Crystal  Symmetry  Case  Functional  Result
AgCu₇  Cmmm  indium substitutional on silver, 1 in 4  r²SCAN  near-Fermi-level density of states (DOS, window half-width ≈ 0.4 eV) 0.287 states/eV per atom
HfPd9Sn2  P4/mmm  -  vdW-DF2  near-Fermi-level density of states (DOS, window half-width ≈ 0.4 eV) 0.235 states/eV per atom
MnPd2Au3Ni6  Pmm2  -  BLYP  near-Fermi-level density of states (DOS, window half-width ≈ 0.4 eV) 1.356 states/eV per atom; spin polarization near the Fermi level -42.16 %; largest local spin magnetic moment μ_spin 3.273 μ_B
NbFeIr₂  P4/mmm  tantalum substitutional on niobium, 1 in 8  GGA-PBEsol  near-Fermi-level density of states (DOS, window half-width ≈ 0.4 eV) 0.769 states/eV per atom; spin polarization near the Fermi level -30.03 %; cell spin magnetic moment 7.679 μ_B; largest local spin magnetic moment μ_spin 1.221 μ_B